Computed values

With r2SCAN, we obtain for a Si dangling bond (backed by two N and one O) with added H near the interface of SiO2 on Si3N4 (0.7 Å into the amorphous Si3N4 from interface 2) (remark: one site in one model; shallow levels aren't counted; a lower structure may be missing) a charge state stable throughout the band gap of amorphous Si3N4 of 0.00 e.